Simulation summary

Fe2Pt3Ni (P4/mmm, no. 123) was studied in GGA-PBEsol, where its frequency of the lowest Γ-point optical mode (negative values denote imaginary frequencies) equals 68.47 cm⁻¹.